First-principles data

zinc-blende cadmium telluride (F4̄3m, #216), titanium in an interstitial position by DD-RSH-CAM (remark: a lower state may be missing; a further charge may be stable; this method missed its lab check) -> lowest thermodynamically stable charge state 0.00 e
initially clean m-HfO₂(1̄11) carrying 10.7 added HBr per nm², recoil ejection of H3O from the surface, kick along the outward normal to the group H3O as a whole, which has no covalent bonds to the surface and whose O lies 1.57 Å below the highest atom, 1.31 nm² cell at 0 K by r2SCAN molecular dynamics (remark: not checked against measurements; it's an ion on the surface but leaves neutral, so this includes moving an electron; it passes close to another atom; the threshold for a recoil of one of its atoms alone could be quite different) -> threshold recoil energy 5.96 eV, ratio of threshold recoil energy to frozen-atom removal energy 1.09
α-quartz silica, copper–carbon complex (Cuᵢ–C_O), in its lowest form at each charge by r²SCAN (remark: the supercell may bias an open shell's anisotropy; not checked against measurements) -> lowest principal elastic dipole moment at charge 0 (positive sign: defect expands the lattice) 2.6 eV, P_2 (q = 0), elastic dipole tensor eigenvalue with P_1 ≤ P_2 ≤ P_3 (positive for expansion) 4.9 eV, P_1 in the 0 charge state (elastic dipole principal values ordered P_1 ≥ P_2 ≥ P_3, positive for dilatation of the crystal) 10.3 eV
RhH(CO)₄* dissociation to RhH(CO)₃* + CO* on CO-precovered Rh(111) (7.9 CO nm⁻²), 1.01 nm² cell by harmonic transition-state theory on rev-vdW-DF2 (remark: this method missed its lab check on clean surfaces' barriers; a bond is so stretched that an adsorbate may be little more than its pieces; a ligand is bound by another atom than usual; a pose with a barely broken bond is lower; an adsorbed state may be short-lived; the saddle has no imaginary mode on a rigid slab; may be too fast, as any rise to the separated fragments isn't counted) -> log10 of the forward rate constant in s⁻¹ at 200 °C 12.3, log10 of the forward rate constant in s⁻¹ at 300 °C 12.4, log10 of the forward rate constant in s⁻¹ at 400 °C 12.4
amorphous gallium zinc oxide with an atomic Ga:Zn ratio of 5:1, Zn atom (bonded to 4 O at 1.92 to 2.08 Å), defect-free, quenched sample 7 by r²SCAN (remark: such values missed their lab check; a learned potential made the glass) -> ⁶⁷Zn quadrupole coupling constant (C_Q) -13.7 MHz, asymmetry η_Q of the quadrupole coupling tensor 0.60
reaction Cu(hfac)2* → Cu(CF3C(O)CC(CF3)O)(hfac)* + H* on Al/Cu-terminated η2-CuAl(001) (axes b < c < a), hfac: hexafluoroacetylacetonate by r2SCAN+rVV10//rev-vdW-DF2 (remark: this method puts whole depositions too far uphill) -> ΔE_r (each adsorbed species calculated separately) -0.08 eV
MgZnSe₂ (P4̄m2, #115), magnesium-site ruthenium, an ordered alloy by DD-RSH-CAM -> E_ZPL (electron capture, initial charge +1) 2.69 eV, reorganization energy for electron capture by the q = +1 defect 0.29 eV, mean energy of the phonons coupled to electron capture by a center of charge +1 28 meV, HR factor S, lower limit (e⁻ capture, charge state +1) 10.5, classical electron capture barrier for charge state +1 5.01 eV, luminescence peak if a centre of charge +1 captures an electron radiatively 2.40 eV
molybdenum (Im3̄m, #229), randomly distributed Sb_Mo substitutional defects, 3.0 per 100 lattice sites by GGA-PBEsol -> electronic density of states at the Fermi energy, N(E_F) 0.57 states/(eV atom)